H2 adsorbed on F-precovered Rh(111) with 11.9 F atoms per nm², simulation cell of 1.01 nm² in the surface plane | optB88-vdW//rev-vdW-DF2 (remark: the same calculation in rev-vdW-DF2 missed its lab check on clean surfaces) | adsorption energy, with more negative values meaning stronger binding: -0.27 eV
CO2 adsorbed on Ru(10-15) with a precoverage of 8.9 CO nm⁻², simulation cell of 1.35 nm² in the surface plane | RPBE//rev-vdW-DF2 (remark: the same calculation in rev-vdW-DF2 missed its lab check on clean surfaces; the layer rearranges into a higher form than its reference, and a lower one may exist; the search may have missed a lower arrangement of the layer) | adsorption energy, with more negative values meaning stronger binding: 1.02 eV | change in adsorption energy relative to the clean surface (positive = weaker binding): 1.21 eV
N2O on Mo(110) precovered with 1.7 ethylbenzene molecules per nm², 1.75 nm² cell, PhEt: ethylbenzene | r2SCAN+rVV10//rev-vdW-DF2 (remark: the same calculation in rev-vdW-DF2 missed its lab check on clean surfaces; it may split as it lands; the search may have missed a lower arrangement of the layer) | adsorption energy, with more negative values meaning stronger binding: -3.27 eV
H2 adsorbed on Ir(111) with a precoverage of 7.8 NH nm⁻², simulation cell of 1.03 nm² in the surface plane | r2SCAN+rVV10//rev-vdW-DF2 (remark: the same calculation in rev-vdW-DF2 missed its lab check on clean surfaces; the layer rearranges into a lower form than its reference) | adsorption energy, with more negative values meaning stronger binding: -0.13 eV | change in adsorption energy relative to the clean surface (positive = weaker binding): -0.08 eV
SiMe4 adsorbed on bare GaN(10-10), coverage 1.01 per nm², intact | r2SCAN+rVV10 (remark: not checked against measurements) | Ead (negative values indicate attraction to the surface): -0.78 eV